Computed values

With CCSD(T)//ωB97X-D3(BJ), we obtain for the gas-phase dissociative electron attachment e⁻ + GeH2Et2 → GeH2Et + C2H5⁻ (remark: not checked against measurements) a thermochemical threshold energy at 0 K of 3.47 eV. Calculations on the gas-phase dissociative ionization e⁻ + CuCl(SMe2) → CuCl + Me2S⁺ + 2 e⁻ with PBE0-D3(BJ)//ωB97X-D3(BJ) (remark: not checked against measurements) yield a thermochemical threshold energy at 0 K of 10.25 eV. Calculations on the gas-phase electron-impact dissociative ionization CH2FCH2 + e⁻ → F⁺ + C2H4 + 2e⁻ (parent molecule: 2-fluoroethyl radical) with CCSD(T)//ωB97X-D3(BJ) (remark: not checked against measurements) yield a thermochemical threshold energy at 0 K of 19.25 eV. Calculations on the gas-phase dissociative electron attachment e⁻ + MoO2Cl2(NMe3) → MoO2Cl2⁻ + NMe3 with PBE0-D3(BJ)//ωB97X-D3(BJ) (remark: not checked against measurements) yield a thermochemical threshold energy at 0 K of -1.74 eV. With PBE0-D3(BJ)//ωB97X-D3(BJ), we obtain for the gas-phase dissociative electron attachment e⁻ + Ru(cod)(CO) → Ru(CO)⁻ + cod (cod: 1,5-cyclooctadiene) (remark: not checked against measurements) a thermochemical threshold energy at 0 K of 1.69 eV. Calculations on the gas-phase dissociative electron attachment e⁻ + ZrF4(NMe3) → ZrF4⁻ + NMe3 with PBE0-D3(BJ)//ωB97X-D3(BJ) (remark: not checked against measurements) yield a thermochemical threshold energy at 0 K of 0.52 eV. With B2GP-PLYP-D3(BJ)//ωB97X-D3(BJ), we obtain for the dissociative (e,2e) ionization of gas-phase Hf(NCO)2 to NCO⁺ and neutral Hf(NCO) (remark: not checked against measurements) a thermochemical threshold energy at 0 K of 17.27 eV. Calculations on the gas-phase dissociative electron attachment e⁻ + AuF → Au⁻ + F with r²SCAN-D4//ωB97X-D3(BJ) (remark: not checked against measurements) yield a thermochemical threshold energy at 0 K of 0.89 eV.